r²SCAN run on LiPuN2 (I41/amd) finished: CIE L* = 60, CIELAB a* = -2, color parameter b* = -1, C*ab = 2
r²SCAN+rVV10 run on NbRbH2Cl8 (P-1, no. 2) finished: me* = 5.40 m0